Calculated properties

compound, space group, functional, result
Ba2AuP, "R-3m, no. 166", r2SCAN+rVV10, distance to the next valence band 0.00 eV
Ti2RhPt, C2/m, DFT (r2SCAN), "electrons per atom (filled shells, Ti 3d) 2.8; band centre from the Fermi level (filled shells, Ti 3d) -2.19 eV; electrons per atom (filled shells, Rh 4d) 8.3; band centre from the Fermi level (filled shells, Rh 4d) -3.04 eV; electrons per atom (filled shells, Pt 5d) 8.9; band centre from the Fermi level (filled shells, Pt 5d) -4.29 eV"